r2SCAN+rVV10 run on ThSe₂ (space group Pnma) finished: heat capacity per unit mass at constant volume and 298 K = 0.185 J g⁻¹ K⁻¹